Al2AsS4 (#126); r²SCAN; band gap Eg neglecting spin-orbit coupling (r2SCAN) 2.53 eV
InSrBaSbO6 (#216); r²SCAN; band gap Eg neglecting spin-orbit coupling (r2SCAN) 1.93 eV
La2SrSe4 (#62); r²SCAN; band gap Eg neglecting spin-orbit coupling (r2SCAN) 1.89 eV
Rb3TiF7 (P4/mbm); r²SCAN; band gap Eg neglecting spin-orbit coupling (r2SCAN) 3.68 eV